DFT results

formula, symmetry, system, functional, remark, result
Ta2VNbO10, #38, -, PBE, doubtful, m_e* 1.24 m_0
Ba2PrNiSe5, #36, -, PBE, -, ΔE_f -1.7 eV atom⁻¹
Zn8S2Se3Te3, Pm, -1.5% biaxial strain in the (001) plane, Stillinger-Weber (force field), -, E(ε) − E(0) 6.182 meV/atom; mean in-plane stress (negative in compression) -2.798 GPa
ordered ZnS0.75Se0.25, #156, +2% uniaxial deformation along [11-20], PBE, -, directional harmonic mean hole mass ⟨1/m_h*⟩⁻¹ 0.382 m_0
SiGa, #119, keeping the SiSn lattice, LDA, -, N(E) within ~0.2 eV of E_F 0.545 states/eV per atom; Fermi-surface average of v_F 9.699 10⁵ m/s
Tl2NiFeF7, #74, -, PBE+U, -, total magnetic moment per atom 0.3 μ_B/atom
Hf4NbN5, #139, -, PBE, -, ΔE_f -1.7 eV atom⁻¹
La3Ti2N3O4, I-4m2, -, PBEsol, -, m_e* 0.43 m_0